Task: estimate the MACE-MPA-0 (machine-learned potential) result for NaSr2O6Cl [Fm-3m].
Answer: volume 12.2 Å³ per atom

Q: What does RPBE give for an aluminum dopant on a germanium site (Al_Ge) (site 2 of 9) in triclinic Si3Ge9N16 [P1, triclinic] (on 1 of 9 sublattice sites) (remark: doubtful: the moment doesn't fit the electron count, so bands are partly filled on this k-mesh)?
A: The net spin moment of the cell is 0.529 μB and the largest spin moment on one atom is 0.078 μB.

Q: What does LDA give for a neutral rhodium vacancy (V_Rh) in tetragonal Ir3Rh [I4/mmm, tetragonal] (rhodium-rich, 32 atoms/cell) (remark: doubtful: it includes the strain energy of another functional's geometry)?
A: The defect formation energy is 2.83 eV.

Q: What does LDA give for a zinc dopant on a manganese site (Zn_Mn) in cubic MnFe [Pm-3m, cubic] (x_Zn = 12.5%)?
A: The lattice constant a is 2.746 Å, the mean distance from the doped site to its 8 nearest neighbours is 2.420 Å and the change in volume per atom is 0.460 %.

Q: What does PET-OMat-S (machine-learned potential) give for a neutral cobalt vacancy (V_Co) (next to 6 Co, 4 Mn and 2 Ni) in orthorhombic MnCo2Ni [Pmm2, orthorhombic] (32-atom supercell, elemental reference states)?
A: The defect formation energy is 1.80 eV.

Q: What does r2SCAN give for an iron dopant on a titanium site (Fe_Ti) in cubic Ba2SnTiO6 [Fm-3m, cubic] (on 1 of 4 sublattice sites)?
A: The substitution energy is 6.81 eV.

Task: estimate the r2SCAN result for AlIn2GaAs4 [P-42m].
Answer: volume 25.5 Å³ per atom

Q: What does PBEsol give for a (100)-oriented surface of orthorhombic Cu2GeSe3 [Imm2, orthorhombic] (7.9-Å-thick slab)?
A: The surface energy is 0.36 J/m².